{"compound": "RhPt12Sb3", "space_group": "P4/mmm", "method": "DFT-r2SCAN", "Sb 5p electron count per atom (filled states)": 3.0, "DOS-weighted average of E − EF over occupied Sb 5p states [eV]": -5.80}
{"compound": "C6H4Cl2N2O", "space_group": "#15", "method": "r2SCAN+rVV10", "C 2p electron count per atom (filled states)": 2.4, "carbon 2p band centre (filled states only, valence band top at zero) [eV]": -5.68, "H 1s electron count per atom (filled states)": 0.6, "hydrogen 1s band centre (filled states only, valence band top at zero) [eV]": -6.68, "O 2p electron count per atom (filled states)": 4.6, "oxygen 2p band centre (filled states only, valence band top at zero) [eV]": -3.48}
{"compound": "ZrFeIn5", "space_group": "#123", "method": "DFT-r2SCAN", "Zr 4d electron count per atom (filled states)": 3.3, "DOS-weighted average of E − EF over occupied Zr 4d states [eV]": -2.29, "Fe 3d electron count per atom (filled states)": 6.8, "DOS-weighted average of E − EF over occupied Fe 3d states [eV]": -2.56, "In 5s electron count per atom (filled states)": 1.1, "DOS-weighted average of E − EF over occupied In 5s states [eV]": -6.22}
{"compound": "MgHf4SnC2", "space_group": "#187", "method": "DFT-r2SCAN", "C 2p electron count per atom (filled states)": 3.3, "DOS-weighted average of E − EF over occupied C 2p states [eV]": -3.74}
{"compound": "ScRhBi", "space_group": "#216", "method": "DFT-r2SCAN", "Sc 3d electron count per atom (filled states)": 1.7, "DOS-weighted average of E − EF over occupied Sc 3d states [eV]": -1.74, "Rh 4d electron count per atom (filled states)": 8.5, "DOS-weighted average of E − EF over occupied Rh 4d states [eV]": -2.18, "Bi 6s electron count per atom (filled states)": 1.7, "DOS-weighted average of E − EF over occupied Bi 6s states [eV]": -11.12}
{"compound": "TiVSb", "space_group": "#59", "method": "DFT-r2SCAN", "Sb 5p electron count per atom (filled states)": 3.8, "DOS-weighted average of E − EF over occupied Sb 5p states [eV]": -4.07}
{"compound": "Ni8P2S", "space_group": "#12", "method": "DFT-r2SCAN", "Ni 3d electron count per atom (filled states)": 8.9, "DOS-weighted average of E − EF over occupied Ni 3d states [eV]": -2.29, "P 3p electron count per atom (filled states)": 3.8, "DOS-weighted average of E − EF over occupied P 3p states [eV]": -6.30, "S 3p electron count per atom (filled states)": 4.6, "DOS-weighted average of E − EF over occupied S 3p states [eV]": -6.99}
{"compound": "Na2Rh2US6", "space_group": "C2/m", "method": "DFT-r2SCAN", "Rh 4d electron count per atom (filled states)": 7.8, "rhodium 4d band centre (filled states only, valence band top at zero) [eV]": -3.15, "U 6d electron count per atom (filled states)": 2.5, "U 5f electron count per atom (filled states)": 3.0, "uranium 5f band centre (filled states only, valence band top at zero) [eV]": -0.69, "S 3p electron count per atom (filled states)": 4.5}
{"compound": "La2AgAlS5", "space_group": "#36", "method": "DFT-r2SCAN", "S 3p electron count per atom (filled states)": 4.8, "sulfur 3p band centre (filled states only, valence band top at zero) [eV]": -2.49}
{"compound": "La2Cu2Al3", "space_group": "#12", "method": "DFT-r2SCAN", "Al 3p electron count per atom (filled states)": 2.3, "DOS-weighted average of E − EF over occupied Al 3p states [eV]": -2.80}
{"compound": "BaRuSb2", "space_group": "#63", "method": "r2SCAN+rVV10", "Sb 5p electron count per atom (filled states)": 3.7, "DOS-weighted average of E − EF over occupied Sb 5p states [eV]": -2.91}
{"compound": "RuO2F2", "space_group": "#92", "method": "DFT-r2SCAN", "Ru 4d electron count per atom (filled states)": 5.4, "DOS-weighted average of E − EF over occupied Ru 4d states [eV]": -5.13, "O 2p electron count per atom (filled states)": 4.6, "DOS-weighted average of E − EF over occupied O 2p states [eV]": -4.08, "F 2p electron count per atom (filled states)": 5.4, "DOS-weighted average of E − EF over occupied F 2p states [eV]": -3.06}
{"compound": "Ni2RhCu5", "space_group": "#12", "method": "DFT-r2SCAN", "Ni 3d electron count per atom (filled states)": 8.9, "DOS-weighted average of E − EF over occupied Ni 3d states [eV]": -1.47, "Rh 4d electron count per atom (filled states)": 8.5, "DOS-weighted average of E − EF over occupied Rh 4d states [eV]": -2.63, "Cu 3d electron count per atom (filled states)": 9.7, "DOS-weighted average of E − EF over occupied Cu 3d states [eV]": -2.88}
{"compound": "C8H11N5O4", "space_group": "P-1", "method": "r2SCAN+rVV10", "N 2p electron count per atom (filled states)": 3.9, "nitrogen 2p band centre (filled states only, valence band top at zero) [eV]": -4.25}
{"compound": "Zr2Co3Ge4", "space_group": "Cmce", "method": "DFT-r2SCAN", "Zr 4d electron count per atom (filled states)": 3.2, "DOS-weighted average of E − EF over occupied Zr 4d states [eV]": -2.67, "Co 3d electron count per atom (filled states)": 8.0, "DOS-weighted average of E − EF over occupied Co 3d states [eV]": -1.90, "Ge 4s electron count per atom (filled states)": 1.4, "DOS-weighted average of E − EF over occupied Ge 4s states [eV]": -9.39}
{"compound": "Rb2Hg2SnBr8", "space_group": "#12", "method": "r2SCAN+rVV10", "Sn 5p electron count per atom (filled states)": 1.5, "Br 4p electron count per atom (filled states)": 5.5, "bromine 4p band centre (filled states only, valence band top at zero) [eV]": -2.49}
{"compound": "BiMgMnO6", "space_group": "#2", "method": "DFT-r2SCAN", "O 2p electron count per atom (filled states)": 4.9, "oxygen 2p band centre (filled states only, valence band top at zero) [eV]": -2.70}
{"compound": "C16H8S3", "space_group": "Pmn21", "method": "r2SCAN+rVV10", "C 2p electron count per atom (filled states)": 3.1, "H 1s electron count per atom (filled states)": 0.7, "hydrogen 1s band centre (filled states only, valence band top at zero) [eV]": -6.90, "S 3p electron count per atom (filled states)": 4.0, "sulfur 3p band centre (filled states only, valence band top at zero) [eV]": -4.14}
{"compound": "TlMn2In2Cl7", "space_group": "#12", "method": "r2SCAN+U+rVV10", "Tl 6s electron count per atom (filled states)": 2.0, "thallium 6s band centre (filled states only, valence band top at zero) [eV]": -3.69, "Tl 6p electron count per atom (filled states)": 0.7, "Mn 3d electron count per atom (filled states)": 5.2, "manganese 3d band centre (filled states only, valence band top at zero) [eV]": -3.04, "In 5s electron count per atom (filled states)": 1.9}
{"compound": "Zr2TiNiPd3As4", "space_group": "#6", "method": "DFT-r2SCAN", "Zr 4d electron count per atom (filled states)": 3.1, "DOS-weighted average of E − EF over occupied Zr 4d states [eV]": -2.97, "Ti 3d electron count per atom (filled states)": 2.9, "DOS-weighted average of E − EF over occupied Ti 3d states [eV]": -2.19, "Ni 3d electron count per atom (filled states)": 8.9, "DOS-weighted average of E − EF over occupied Ni 3d states [eV]": -2.08}
{"compound": "Zr2CuIn", "space_group": "I4/mmm", "method": "DFT-r2SCAN", "Zr 4d electron count per atom (filled states)": 3.1, "DOS-weighted average of E − EF over occupied Zr 4d states [eV]": -1.52, "Cu 3d electron count per atom (filled states)": 9.7, "DOS-weighted average of E − EF over occupied Cu 3d states [eV]": -3.44, "In 5s electron count per atom (filled states)": 1.1, "DOS-weighted average of E − EF over occupied In 5s states [eV]": -6.36}
{"compound": "La2YIn", "space_group": "#123", "method": "DFT-r2SCAN", "In 5s electron count per atom (filled states)": 1.2, "DOS-weighted average of E − EF over occupied In 5s states [eV]": -5.28, "In 5p electron count per atom (filled states)": 2.3, "DOS-weighted average of E − EF over occupied In 5p states [eV]": -1.31}
{"compound": "C13H16N2O2S", "space_group": "#2", "method": "r2SCAN+rVV10", "N 2p electron count per atom (filled states)": 3.6, "nitrogen 2p band centre (filled states only, valence band top at zero) [eV]": -6.15, "S 3p electron count per atom (filled states)": 4.4, "sulfur 3p band centre (filled states only, valence band top at zero) [eV]": -1.19}
{"compound": "PdAuIn4", "space_group": "#123", "method": "DFT-r2SCAN", "Pd 4d electron count per atom (filled states)": 9.3, "DOS-weighted average of E − EF over occupied Pd 4d states [eV]": -3.50, "Au 5d electron count per atom (filled states)": 9.5, "DOS-weighted average of E − EF over occupied Au 5d states [eV]": -5.33, "In 5s electron count per atom (filled states)": 1.1, "DOS-weighted average of E − EF over occupied In 5s states [eV]": -5.69}